formula  space group  method  resistivity of a square wire of width 8 nm at 300 K [μΩ cm]
tantalum hydride (TaH2)  #186  PBEsol  13.1
calcium platinum silicide (CaPtSi3)  #107  PBEsol  37.3
hafnium gallium antimonide (Hf2GaSb3)  #115  PBEsol  40.7
Zr4RhCu intermetallic  #97  PBEsol  94.8
SrPt3Al2  P6/mmm  PBEsol  8.6
moncheite (PtTe2)  -  PBEsol  38.6
cubic perovskite CaNiH3  -  PBEsol  5.7
CaAuSn intermetallic  #216  PBEsol  48.2